Calculated properties

AlAg3 (Pmm2) | GGA-PBEsol | phonon-limited resistivity at 300 K 7.1 μΩ cm; vs experiment: AlAg3 (P4332): resistivity 36.4 μΩ cm (298 K)
V4GePN2 (P-6m2) | r²SCAN | phonon-limited resistivity at 300 K 45.1 μΩ cm
ScHfB4 (P6/mmm), 2 + 2 superlattice | GGA-PBEsol | phonon-limited resistivity at 300 K 11.1 μΩ cm
Au2CaBa (P4/mmm) | r²SCAN | phonon-limited resistivity at 300 K 23.1 μΩ cm
CaGa3Al4 (P4/mmm) | GGA-PBEsol | phonon-limited resistivity at 300 K 22.0 μΩ cm
AgPtCd2 (P4/mmm) | r²SCAN | phonon-limited resistivity at 300 K 5.9 μΩ cm
RhV2Si2 (P4/mbm) | GGA-PBEsol | phonon-limited resistivity at 300 K 67.6 μΩ cm
NbTa3Si2 (Fmm2), on the lattice of HfTa3Si2 | r²SCAN | phonon-limited resistivity at 300 K 44.7 μΩ cm